Computed values

At the DFT-PBE level, Sb incorporated on the W sublattice (Sb_W) (next to 6 Se) in a sheet of W4Se7S (25% Sb) (remark: doubtful) shows a vacuum work function of 4.9 eV.
According to DFT-PBEsol, the (001) surface of KO4Cl (Pnma) (3.6 Å film) has an electron affinity (EA) of 1.7 eV.